Crystal	Space group	Functional	Cell parameter a [Å]	b [Å]	c-axis lattice parameter [Å]
CdHg4Te5	F222	r²SCAN	6.572	6.576	32.82